* interstitial hydrogen in amorphous SnO2, 156-atom model no. 4, EF = E_CBM, chemical potential from ½H2: r²SCAN (remark: a learned potential made the glass; not checked against measurements) ΔEf of the most stable configuration among the sites, q = +1 -2.04 eV, energy of formation at the most favourable site (charge -1, only the hydride included at -1) 0.63 eV
* interstitial H in amorphous In-Al-Zn oxide (In:Al:Zn = 3:1:2), 154-atom sample no. 4, Fermi level at the conduction band minimum, against ½H2: HSE06 (remark: a learned potential made the glass; not checked against measurements) ΔEf of the most stable configuration among the sites, q = +1 -1.20 eV, energy of formation at the most favourable site (charge -1, only the hydride included at -1) 0.84 eV
* hydrogen interstitial (H_i) in amorphous Sn-Zn oxide with Sn:Zn = 1:2, 154-atom model no. 1, EF = E_CBM, chemical potential from ½H2: DD-PBE0 (remark: a learned potential made the glass; not checked against measurements) ΔEf of the most stable configuration among the sites, q = +1 -0.83 eV, energy of formation at the most favourable site (charge -1, only the hydride included at -1) 0.02 eV
* interstitial H in amorphous In-Sn oxide (In:Sn = 9:1), 153-atom sample no. 4, Fermi level at the conduction band minimum, against ½H2: r²SCAN (remark: a learned potential made the glass; not checked against measurements; includes a lasting rearrangement of the glass) formation energy of a hydroxyl with two nearby trapped electrons at the most stable site in charge state -1 0.94 eV
* hydrogen interstitial (H_i) in amorphous In-Mg oxide with In:Mg = 5:1, 145-atom model no. 3, EF = E_CBM, chemical potential from ½H2: r²SCAN (remark: a learned potential made the glass; not checked against measurements; the trap may ionise in a larger cell; includes a lasting rearrangement of the glass) formation energy of a hydroxyl with two nearby trapped electrons at the most stable site in charge state -1 0.87 eV
* interstitial H in amorphous In-Sn-Zn-O with an In:Sn:Zn atomic ratio of 4:1:1, 150-atom model no. 2, EF = E_CBM, chemical potential from ½H2: HSE06 (relaxed in HSE06) (remark: a learned potential made the glass; not checked against measurements) ΔEf of the most stable configuration among the sites, q = +1 -1.56 eV, energy of formation at the most favourable site (charge -1, only the hydride included at -1) 0.94 eV
* interstitial H in amorphous In-W-Zn-O with an In:W:Zn atomic ratio of 3:1:2, 155-atom model no. 6, EF = E_CBM, chemical potential from ½H2: HSE06 (relaxed in HSE06) (remark: a learned potential made the glass; not checked against measurements; corrected for the glass's own relaxation) ΔEf of the most stable configuration among the sites, q = +1 -0.57 eV
* hydrogen interstitial (H_i) in amorphous In-W oxide with In:W = 5:1, 165-atom model no. 4, EF = E_CBM, chemical potential from ½H2: DD-PBE0 (remark: a learned potential made the glass; not checked against measurements; includes a lasting rearrangement of the glass) formation energy of a hydroxyl with two nearby trapped electrons at the most stable site in charge state -1 -0.94 eV
* interstitial H in amorphous In-Ga-Zn oxide (In:Ga:Zn = 5:1:6), 162-atom sample no. 3, Fermi level at the conduction band minimum, against ½H2: DD-PBE0 (remark: a learned potential made the glass; not checked against measurements) energy of formation at the most favourable site (charge -1, only the hydride included at -1) 0.43 eV
* interstitial H in amorphous In-Sn-Zn-O with an In:Sn:Zn atomic ratio of 3:1:2, averaged across samples, EF at the CBM, relative to half the H2 energy: r²SCAN (remark: a learned potential made the glass; not checked against measurements) ΔEf of the most stable configuration among the sites, q = +1 -1.47 eV, energy of formation at the most favourable site (charge -1, only the hydride included at -1) 1.22 eV